First-principles data

With optB88-vdW//rev-vdW-DF2, we obtain for atomic nitrogen adsorbed as a layer on Al/Ir-terminated IrAl(110) (surface cell area 1.02 nm²) (remark: not checked against measurements; the surface itself rearranges; lies above a mixture of thinner and denser layers in rev-vdW-DF2) a mean formation energy per adsorbate (7.8 per nm², against N2(g)) of 0.19 eV and a mean formation energy per adsorbate (9.8 per nm², against N2(g)) of 0.22 eV.

With r²SCAN+rVV10//rev-vdW-DF2, we obtain for an adlayer of NiCp on Ni/Si-terminated NiSi(111) (1.54 nm² cell) (remark: not checked against measurements; a forced packing, past saturation) a mean formation energy per adsorbate (5.2 per nm², against Ni(s), CH4(g) and H2(g)) of 6.18 eV.

Calculations on an adlayer of CH on Si-terminated ZrSi2(021) (axes c < a < b) (0.92 nm² cell) with rev-vdW-DF2 (remark: not checked against measurements) yield a mean formation energy per adsorbate (1.1 per nm², against CH4(g) and H2(g)) of 0.69 eV, a mean formation energy per adsorbate (4.4 per nm², against CH4(g) and H2(g)) of 0.87 eV and a mean formation energy per adsorbate (6.6 per nm², against CH4(g) and H2(g)) of 1.15 eV.

With rev-vdW-DF2, we obtain for the (10-11) face of ruthenium bearing a layer of surface-bound Me-amd (1.59 nm² cell, Me-amd: N,N'-dimethylacetamidinate) (remark: not checked against measurements) a mean formation energy per adsorbate (0.6 per nm², against CH4(g), NH3(g) and H2(g)) of 1.97 eV, a mean formation energy per adsorbate (1.3 per nm², against CH4(g), NH3(g) and H2(g)) of 2.07 eV, a mean formation energy per adsorbate (1.9 per nm², against CH4(g), NH3(g) and H2(g)) of 2.16 eV, a mean formation energy per adsorbate (2.5 per nm², against CH4(g), NH3(g) and H2(g)) of 2.22 eV, a mean formation energy per adsorbate (3.2 per nm², against CH4(g), NH3(g) and H2(g)) of 2.61 eV and a mean formation energy per adsorbate (3.8 per nm², against CH4(g), NH3(g) and H2(g)) of 2.90 eV.

With RPBE//rev-vdW-DF2, we obtain for surface-bound NH on the mixed Co/Si-terminated (110) plane of CoSi2 (surface cell area 1.21 nm²) (remark: not checked against measurements; the surface itself rearranges; a structure isn't fully relaxed; may be far too high, as forms that rebuild the surface were set aside) a mean formation energy per adsorbate (14.8 per nm², against NH3(g) and H2(g)) of 0.39 eV.

With rev-vdW-DF2, we obtain for Ta/TaSi2(10-12) adlayer system with atomic Ta on the Si termination (surface cell area 1.53 nm²) (remark: not checked against measurements) a mean formation energy per adsorbate (0.7 per nm², against Ta(s)) of 0.92 eV.

With optB88-vdW//rev-vdW-DF2, we obtain for layer of F adatoms on the (111) surface of Rh (surface cell area 1.01 nm²) (remark: the surface itself rearranges) a mean formation energy per adsorbate (17.9 per nm², against F2(g)) of -1.81 eV.

Calculations on an adlayer of atomic F on Co(0001) (0.85 nm² cell) with rev-vdW-DF2 (remark: not checked against measurements) yield a mean formation energy per adsorbate (15.3 per nm², against F2(g)) of -2.91 eV and a mean formation energy per adsorbate (18.8 per nm², against F2(g)) of -2.69 eV.